tetragonal AuIn₃Pd₄ (P4/mmm), neutral Au-on-Pd antisite, cell size N_atoms = 32 / HSE / density of states within about 0.4 eV of the Fermi level 0.291 states/eV per atom
anti-CdI2-type dititanium oxide, Au-on-Ti substitution, x_Au = 5.56% / GGA-PBEsol / density of states within about 0.4 eV of the Fermi level 0.501 states/eV per atom
1T-TiSe2 (P-3m1), As substituting for Ti, 1 in 9 / r²SCAN / density of states within about 0.4 eV of the Fermi level 0.247 states/eV per atom
tetragonal AlCu₅P (P4/mmm), neutral H interstitial, cell size N_atoms = 28 / r²SCAN+D3(BJ)-ATM / density of states within about 0.4 eV of the Fermi level 0.262 states/eV per atom
BaAg7Zn5 (Cm), Au substituting for Ag (next to 6 Ag, 2 Ba and 4 Zn), 1 in 14 / HSEsol / density of states within about 0.4 eV of the Fermi level 0.319 states/eV per atom
monoclinic Al₄NiSc (P2₁/m), Ga-on-Al substitution (4-fold site), 1 out of 16 / HSE / density of states within about 0.4 eV of the Fermi level 0.250 states/eV per atom
γ-CuTi-type AgTi, Zr-on-Ti substitution, 1 out of 16 / GGA-PBEsol / density of states within about 0.4 eV of the Fermi level 0.581 states/eV per atom
hexagonal Co₃Ir₃Mo₂ (P-6m2), Mn-on-Mo substitution (site 1 of 2), 1 out of 6 / r²SCAN / density of states within about 0.4 eV of the Fermi level 0.803 states/eV per atom / spin polarisation near the Fermi level -11.77 % / net spin moment of the cell 13.6 μB / largest spin moment on one atom 3.297 μB
monoclinic AgPdS₄ (P2/c), neutral S-on-Pd antisite, cell size N_atoms = 24 / r²SCAN+SOC (remark: doubtful: the cell's symmetry or starting geometry may have kept it from a lower structure) / density of states within about 0.4 eV of the Fermi level 0.481 states/eV per atom
Ti3HfCN3 (Amm2) / GGA-PBEsol / density of states within about 0.4 eV of the Fermi level 0.348 states/eV per atom
L12 Co₃Ta (Pm-3m) / r²SCAN+SOC / density of states within about 0.4 eV of the Fermi level 0.835 states/eV per atom
trigonal Au₂In₃PtSc₃ (P31m) / r²SCAN / density of states within about 0.4 eV of the Fermi level 0.414 states/eV per atom